First-principles data

## low-density amorphous InGaZnO₄ (5.53 g/cm³), O atom (bonded to 1 In, 1 Ga and 1 Zn; 3.21 Å from the defect) at an O vacancy holding two H (charge +2; as one H on metal and a hydroxyl; the missing O was bonded to 2 In and 2 Zn; nearest metals In at 1.9 Å, In at 2.1 Å, Zn at 2.4 Å, Zn at 3.1 Å and Ga at 3.6 Å)
HSE06 on r²SCAN geometries results
remark: such values missed their lab check; a learned potential made the glass; the sign means little, as η is near 1
¹⁷O quadrupole coupling constant (C_Q): -3.87 MHz